ScAl (Pm-3m), F bound to the Sc vacancy, F next to 2 Al and 3 Sc, including the vacancy's formation, F taken from F2 gas, removed Sc referred to the pure element
functional: RPBE on rescaled r2SCAN geometries
remark: not checked against measurements
solution energy (without zero-point energy): -1.76 eV
solution energy (with zero-point energy from r2SCAN): -1.75 eV

titanium(III) nitride (TiN) (Fm-3m), S bound to the N vacancy, S next to 6 Ti, including the vacancy's formation, S taken from S2 gas, removed N referred to the pure element
functional: r2SCAN+rVV10 on rescaled r2SCAN geometries
remark: not checked against measurements
solution energy (without zero-point energy): 2.75 eV
solution energy (with zero-point energy from r2SCAN): 2.81 eV

an extra Mg atom in densified amorphous SiO2, charge 0, mean over cells' lowest sites
functional: r2SCAN+rVV10 on r2SCAN geometries
remark: not checked against measurements; the glass is a bond-switching model
solution energy (against bulk Mg): 0.27 eV
solution energy (against a free Mg atom): -1.55 eV

Ta2N (P-31m), interstitial F, most stable site, F next to 4 Ta and 3 N, F taken from HF with release of H2
functional: RPBE on rescaled r2SCAN geometries
remark: not checked against measurements
solution energy (without zero-point energy): 3.01 eV
solution energy (with zero-point energy from r2SCAN): 2.99 eV

amorphous-phase HfAl<sub>2</sub>O<sub>5</sub>, one H2O molecule, at one cell's lowest site, centred 2.27 Å from the nearest atom of the undisturbed glass, closest contact H to O 1.44 Å
functional: r2SCAN on r2SCAN+rVV10 geometries
remark: not checked against measurements; a learned potential made the glass; for the intact gas, which may also react with the glass
solution energy (from the free gas, negative if bound): -0.20 eV

trinickel silicide (Ni<sub>3</sub>Si) (Pm-3m), F interstitial defect, most stable site, F next to 1 Si and 3 Ni, F taken from HF with release of H2
functional: r2SCAN meta-GGA
remark: not checked against measurements
solution energy (without zero-point energy): 4.54 eV
solution energy (with zero-point energy): 4.51 eV

Al_i in amorphous W<sub>2</sub>C, relaxed from the largest voids, mean over sites
functional: RPBE on r2SCAN geometries
remark: not checked against measurements; a learned potential made the glass; the glass settled further at some sites
solution energy (against bulk Al): 0.35 eV

tungsten monocarbide (WC) (P-6m2), Si-on-W substitution
functional: RPBE on r2SCAN geometries
remark: not checked against measurements
solution energy (against bulk Si and bulk W): 4.19 eV

Ag_i in amorphous SiO<sub>2</sub>, charge -1, Fermi level at mid-gap, mean over cells' lowest sites
functional: HSE06 on r2SCAN geometries
remark: not checked against measurements; a learned potential made the glass
solution energy (against a free Ag atom): 2.49 eV

an extra Sb atom in amorphous Al2O3, charge 0, mean over cells' lowest sites
functional: HSE06 on r2SCAN geometries
remark: not checked against measurements; a learned potential made the glass
solution energy (against a free Sb atom): 1.09 eV

scandium trialuminide (Al<sub>3</sub>Sc) (Pm-3m), Nb-on-Al substitution
functional: optB86b-vdW on r2SCAN geometries
remark: not checked against measurements
solution energy (against bulk Nb and bulk Al): 1.03 eV

amorphous-phase Si<sub>4</sub>O<sub>5</sub>N<sub>2</sub>, one Kr atom, at one cell's lowest site, centred 2.68 Å from the nearest atom of the undisturbed glass, closest contact Kr to O 2.88 Å
functional: r2SCAN+rVV10
remark: not checked against measurements; a learned potential made the glass
solution energy (from the free gas, negative if bound): 0.13 eV
zero-point correction to the solution energy: 0.02 eV